orthorhombic HfRhAs (Pnma, no. 62), Ga on the As site, 1 in 8 by TM (remark: doubtful: it includes the strain energy of another functional's geometry) => substitutional energy 0.83 eV
(010) monoclinic LuWO4 surface (P2/c, no. 13), 11.0 Å film by DFT (PBEsol) => calculated bandgap 0.00 eV
trigonal GeSi3C3Sn (P3m1, no. 156) by BEEF-vdW => D(E) averaged from about 0.4 eV below to about 0.4 eV above EF 0.125 states/eV per atom
PdCd, (110) film, about 11 Å thick by r2SCAN meta-GGA => calculated bandgap 0.00 eV
(100) orthorhombic Pd2Ge3 surface (Pnma, no. 62), 8.4 Å film by r2SCAN meta-GGA => work function 4.84 eV
CaIrGaAl (R3m), (11-20) surface, 8.5 Å film by vdW-DF-cx => work function 3.70 eV
copper gallium telluride, film with its surfaces parallel to the (110) planes, about 8 Å thick, with S for the outermost Te by DFT-LDA => conduction band minimum below the vacuum level 4.17 eV
hexagonal TaW3S2Se6 (P-6m2, no. 187), Sb on the Se site (site 1 of 3), 1 in 18 by rVV10 => D(E) averaged from about 0.4 eV below to about 0.4 eV above EF 0.230 states/eV per atom
Sc2FeSi2 (C2/m), (010) surface, 7.9 Å film by r2SCAN meta-GGA => calculated bandgap 0.00 eV
tetragonal CrGa3 (P42/mnm, no. 136), neutral missing Ga atom (2-fold site), 32-atom cell by r2SCAN meta-GGA (remark: doubtful) => net spin magnetisation per cell 3 μ_B, maximum local spin moment 1.863 μ_B
monoclinic Zr3Ir (C2, no. 5), Cu on the Ir site, 1 in 8 by DFT (PBEsol) => substitutional energy 1.87 eV
CrMn2Al (P4/mmm) by r2SCAN meta-GGA (remark: doubtful) => D(E) averaged from about 0.4 eV below to about 0.4 eV above EF 0.650 states/eV per atom, spin polarisation near the Fermi level -32.10 %, maximum local spin moment 3.729 μ_B
orthorhombic Zr2TiGeO8 (Cmmm, no. 65) by HSE06 hybrid DFT => atomic volume 11.3 Å^3/atom
(10-11) hcp elemental silver surface (P63/mmc, no. 194), 6.6 Å film by DFT (PBEsol) => surface energy 1.08 J/m²; vs expt.: Ag (Fm-3m): mean surface energy = 1.12 J/m² (solid at melting point)
(10-10) trigonal Ni6Cu3Sn2Sb surface (P-3m1, no. 164), 10.8 Å film by PET-OMat-S (machine-learned potential) => surface energy 1.34 J/m²
monoclinic Sn2Si5 (C2/m, no. 12) by PET-MAD-S 1.6 (machine-learned potential) => bulk modulus B0 69 GPa
SnSi3 (P-4m2), Al substituting for Sn (site 2 of 2), 8.33% Al by HSE06 hybrid DFT => calculated widest DOS gap near the Fermi level EF 0.405 eV, calculated electronic gap between occupied and empty levels 0.000 eV
(10-11) rhombohedral Mg2Sc2Pt3 surface (R-3m, no. 166), 11.6 Å film by HISS (remark: doubtful: it includes the strain energy of another functional's geometry) => surface energy 1.52 J/m²
ZrTi2MoGe8 (C222) by PET-OMAD-S (machine-learned potential) => transverse acoustic velocity vT in polycrystalline form 3.441 km s⁻¹, θD from the mean sound velocity 450.9 K
(001) orthorhombic Pb2CdS3 surface (Cmcm, no. 63), 5.8 Å film by HSE12 => calculated smallest direct gap 2.759 eV
monoclinic Li4BaSb2 (C2/m, no. 12) by DFT-LDA => calculated bandgap 0.45 eV
cubic iridium dioxide (Pa-3, no. 205), F on the O site, 1 in 16 by DFT (PBEsol) => D(E) averaged from about 0.4 eV below to about 0.4 eV above EF 0.587 states/eV per atom
Zr2Ag2Si3Ge (P-4m2) by DFT (PBEsol) => D(E) averaged from about 0.4 eV below to about 0.4 eV above EF 0.392 states/eV per atom, enthalpy of mixing ΔH_mix from the P4/nmm end members ZrAgGe2 and ZrAgSi2 8.582 meV per atom
tetragonal Nb2VAu2 (I4/mmm, no. 139), neutral Nb on the vanadium site, 25-atom cell, from the pure elements by HSE06 hybrid DFT (remark: doubtful: it includes the strain energy of another functional's geometry) => ΔEf -0.06 eV